DFT results

With BEEF-vdW, we obtain for AlSi₂SrZn₂ (No. 164) an E_f of -0.1 eV/atom.
With PET-MAD-S 1.6 (machine-learned potential), we obtain for Cl₆Cs₂FrI₃ (No. 12) an E_f of -1.4 eV/atom.
With GAM, we obtain for B₄Mo₃Zr (No. 25) (remark: doubtful: it includes the strain energy of another functional's geometry) an E_f of -0.8 eV/atom.
Calculations on Al₂C₂HfV₃ (No. 156) with DFT-HSE06 yield an E_f of -0.6 eV/atom.
Calculations on F₆GaSc (No. 225) with DFT-HSE06 yield an E_f of -3.5 eV/atom.
With DFT-HSE06, we obtain for CsRbO2Cl (Cm) an E_f of -1.1 eV/atom.
With PBEsol+D3, we obtain for In₆SSe₂Te₃ (No. 1) (remark: doubtful: it includes the strain energy of another functional's geometry) an E_f of -0.4 eV/atom.
Calculations on KRb3Sr4As4 (I4mm) with PET-OMat-S (machine-learned potential) yield an E_f of -0.8 eV/atom.
Calculations on TaMo5Ir2 (P-4m2) with vdW-DF (remark: doubtful: it includes the strain energy of another functional's geometry) yield an E_f of -0.1 eV/atom.
With r2SCAN+SOC, we obtain for Cl₄Cs₃Fr₃H₂ (No. 12) (remark: doubtful: it includes the strain energy of another functional's geometry) an E_f of -1.5 eV/atom.
With mBEEF, we obtain for FeNbPdPt (No. 119) an E_f of -0.4 eV/atom.
Calculations on GaMoO₄ (No. 65) with DFT-PBEsol yield an E_f of -1.9 eV/atom.